Computed values

With TASK, we obtain for an O vacancy with added S near the interface of Al2O3 on GaN(0001) (0.8 Å into the amorphous Al2O3 from interface 1, the Ga face, (0001), of GaN against Al2O3) (remark: one site in one model; shallow levels aren't counted) a stable charge across the gap of GaN of 0.00 e.
With DFT (r2SCAN), we obtain for Ge on Ga's site near the interface of Si3N4 on the polar faces of GaN (3.2 Å into the GaN from interface 1, the Ga face, (0001), of GaN against Si3N4) (remark: one site in one model; shallow levels aren't counted) a stable charge across the gap of GaN of 1 e.